{"formula": "LiTaPtCd", "sg": "F-43m", "xc": "PET-OMat-S (machine-learned potential)", "bulk modulus [GPa]": 147}
{"formula": "BaCaOTe", "sg": "P6_3mc", "xc": "BEEF-vdW", "bulk modulus [GPa]": 34}
{"formula": "B5N3PAs", "sg": "Imm2", "xc": "PBEsol", "bulk modulus [GPa]": 249}
{"formula": "HgSnCl6", "sg": "R-3", "xc": "PBEsol", "bulk modulus [GPa]": 23}
{"formula": "ordered GaTe0.25Se0.25S0.5", "sg": "R3m", "xc": "PET-MAD-S 1.6+D3(BJ) (machine-learned potential)", "bulk modulus [GPa]": 33}
{"formula": "EuVNiAs2", "sg": "I-4m2", "xc": "MACE-MPA-0 (machine-learned potential)", "remark": "doubtful: it relaxed to a cell whose proportions differ from the given one's by over 8%", "bulk modulus [GPa]": 65}
{"formula": "ordered Hg0.8Cd0.2Se0.4Te0.6", "sg": "Imm2", "xc": "Stillinger-Weber (force field)", "bulk modulus [GPa]": 46}
{"formula": "TaRu2Co", "sg": "P4/mmm", "xc": "PET-OMat-S (machine-learned potential)", "bulk modulus [GPa]": 244}
{"formula": "BaMgOS", "sg": "P6_3mc", "xc": "PBEsol+D3(BJ)", "bulk modulus [GPa]": 63}
{"formula": "SrZrP2O8", "sg": "C2/m", "xc": "MACE-MPA-0+D3(BJ) (machine-learned potential)", "bulk modulus [GPa]": 59}
{"formula": "PtN2O2", "sg": "R-3m", "xc": "LDA", "remark": "doubtful: it relaxed to a cell whose proportions differ from the given one's by over 8%", "bulk modulus [GPa]": 60}
{"formula": "CaLaNiCu", "sg": "Amm2", "xc": "PBEsol", "bulk modulus [GPa]": 51}
{"formula": "Nb6TaZn", "sg": "I4/mmm", "xc": "PBEsol", "bulk modulus [GPa]": 176}
{"formula": "MgSc2HfO6", "sg": "R3", "xc": "PBEsol", "bulk modulus [GPa]": 171}
{"formula": "BaSrB2Se5", "sg": "P1", "xc": "PBEsol", "bulk modulus [GPa]": 16}
{"formula": "Cu6MgAl", "sg": "Fm-3m", "xc": "PET-OMat-S (machine-learned potential)", "bulk modulus [GPa]": 126}